* an As dangling bond (backed by one As, one Ga and one In) with Se in place of the As near the interface of Al2O3 on As-terminated In0.5Ga0.5As(001), 1.3 Å into the In0.5Ga0.5As from interface 2, the lower As-terminated (001) face of In0.5Ga0.5As against Al2O3: r2SCAN meta-GGA (remark: one site in one model; shallow levels aren't counted) charge state stable throughout the band gap of In0.5Ga0.5As 0.00 e